Compound, Case, Theory, Remark, "Difference in mean electrostatic potential at the atomic sites (layer 2 minus layer 1, counted from the bottom) [mV]", "Difference in mean electrostatic potential at the atomic sites (layer 3 minus layer 2, counted from the bottom) [mV]", "Difference in mean electrostatic potential at the atomic sites (layer 4 minus layer 3, counted from the bottom) [mV]", "Difference in mean electrostatic potential at the atomic sites (layer 5 minus layer 4, counted from the bottom) [mV]"
5L WS₂ (AbA/CaC/AbA/CaC/AbA stacking), "sites lettered from the bottom, anions in capitals", rev-vdW-DF2, not checked against measurements, 68.5, -59.8, 59.8, -68.5